Computed values

When tetragonal Li2BeSnTe4 (I-4) is calculated with HSE12s, the calculated lowest direct band-gap energy E_dir is 2.155 eV.